| compound | system | functional | remark | harmonic isotopic frequency shift on replacing ²⁴Mg with ²⁶Mg at the defect's Mg site [1/cm] | harmonic wavenumber shift on replacing ¹²C with ¹³C at a neighboring site 2.06 Å from the defect Mg atom [1/cm] |
|---|---|---|---|---|---|
| 4H-SiC | Mg replacing Si, 4H polytype, charge 0, C3v symmetry, local vibrational mode: the highest of 3, mostly of atoms other than the defect's Mg, in a phonon gap | r²SCAN | its lab check passed, but had no case like this | -1.5 | -17.1 |